Ta₃C₂ (R-3m, no. 166) / DFT (r2SCAN) / strain at the best match to AlN(0001) that keeps its symmetry: 0.7 % / smallest cell that fits AlN(0001) within 2%: 8 Å² / strain at the best simple match to AlN(0001) that keeps its symmetry: 0.7 % / strain at the best simple match to AlN(0001): 0.7 %